DFT results

crystal; symmetry; system; functional; remark; result
3C-silicon carbide; -; N interstitial, neutral, 1 unpaired electron, 1e20 defects/cm³; HSE06 (partly with r²SCAN force constants) + T-matrix and Boltzmann transport; "the same calculation in r2SCAN missed its lab check; leaves out scattering by the defect's spin or reorientation; from a small supercell, whose images affect the defect strongly"; "defect contribution to the mean phonon scattering rate at 2 THz 0.37 ns⁻¹; defect contribution to the mean phonon scattering rate at 3 THz 2.6 ns⁻¹; defect contribution to the mean phonon scattering rate at 4 THz 20 ns⁻¹; defect contribution to the mean phonon scattering rate at 6 THz 140 ns⁻¹; defect contribution to the mean phonon scattering rate at 8 THz 120 ns⁻¹; defect contribution to the mean phonon scattering rate at 12 THz 77 ns⁻¹"
3C-gallium phosphide; -; As substitutional on P, neutral, 1e20 defects/cm³; PBEsol (partly with r²SCAN force constants) + T-matrix and Boltzmann transport; the same calculation in r2SCAN missed its lab check; "defect contribution to the mean phonon scattering rate at 0.5 THz 0.0047 ns⁻¹; defect contribution to the mean phonon scattering rate at 1 THz 0.093 ns⁻¹; defect contribution to the mean phonon scattering rate at 1.5 THz 0.76 ns⁻¹; defect contribution to the mean phonon scattering rate at 2 THz 7.4 ns⁻¹; defect contribution to the mean phonon scattering rate at 3 THz 21 ns⁻¹"
rock salt magnesium oxide; -; Sb substitutional on Mg, charge +3, no free-carrier scattering, 1e20 defects/cm³; PBEsol (partly with r²SCAN force constants) + T-matrix and Boltzmann transport; "the same calculation in r2SCAN missed its lab check on dopants that give free carriers; the defect's scattering is probably a little low"; "defect contribution to the mean phonon scattering rate at 2 THz 2.6 ns⁻¹; defect contribution to the mean phonon scattering rate at 3 THz 20 ns⁻¹; defect contribution to the mean phonon scattering rate at 4 THz 160 ns⁻¹; defect contribution to the mean phonon scattering rate at 6 THz 160 ns⁻¹; defect contribution to the mean phonon scattering rate at 8 THz 160 ns⁻¹; defect contribution to the mean phonon scattering rate at 12 THz 240 ns⁻¹"
zinc-blende GaAs; F-43m; Nb on Ga's site, neutral, 2 unpaired electrons, 1e20 defects/cm³; PBEsol (partly with r²SCAN force constants) + T-matrix and Boltzmann transport; "the same calculation in r2SCAN missed its lab check; leaves out scattering by the defect's spin or reorientation; from a small supercell, whose images affect the defect strongly"; "defect contribution to the mean phonon scattering rate at 0.5 THz 0.047 ns⁻¹; defect contribution to the mean phonon scattering rate at 1 THz 1.0 ns⁻¹; defect contribution to the mean phonon scattering rate at 1.5 THz 12 ns⁻¹; defect contribution to the mean phonon scattering rate at 2 THz 69 ns⁻¹; defect contribution to the mean phonon scattering rate at 3 THz 40 ns⁻¹; defect contribution to the mean phonon scattering rate at 4 THz 4.9 ns⁻¹"